Computed values

Compound & Case & Method & Remark & Zn 2p3/2 binding energy (referenced to the vacuum level of the adsorbate-free surface, calibrated to one measured line) [eV] \\
\hline
bare amorphous InGaZnO4 substrate & surface Zn atom (bonded to 3 O, and to C of the adsorbate; 1.7 Å below the adsorbate-free surface's top heavy atom) beside reacted AlMe3 (split into C2H6Al (on O and Zn) and CH3 (on In)), θ = 0.86 nm⁻² & HSE06 ΔSCF on r2SCAN+rVV10 geometries & its lab check passed, but had no case like this; one small patch, and a learned potential made the glass; its calibration, in a metal, may not carry over; other products may be lower & 1028.16 \\
hydroxylated wz-ZnO(0001) (5.6 μ-OH nm⁻²) & surface Zn atom (bonded to 3 O, and to Cl of the adsorbate; 1.4 Å below the adsorbate-free surface's top heavy atom) beside intact adsorbed MoO2Cl2, θ = 0.92 nm⁻² & PBEsol ΔSCF on r2SCAN+rVV10 geometries & its lab check passed, but had no case like this; the slab has an unscreened polarization field; partly dissociated, with a bond stretched by over 18%; the slab's own field lowers the top's lines by roughly 0.2 eV against the substrate's; its calibration, in a metal, may not carry over; a bond of the surface opens & 1024.71 \\